CaBi₂SnO₆ (R3, #146), under uniaxial strain of +1% in the [112̄0] direction; MACE-MPA-0 (machine-learned potential); volume: 15.3 Å³/atom
Ag₂TlBiCl₆ (R3, #146), (0001) biaxial strain, ε_∥ = +3%, ε_⊥ = 0; LDA; calculated band gap: 2.47 eV
BiSb3S4Te2 (Cm), -2% uniaxial strain along [010]; rVV10; lowest optical phonon at the zone centre (negative if imaginary): 39.58 cm⁻¹
Ge2TeSe6 (C2/m); HSE06; calculated band gap: 0.00 eV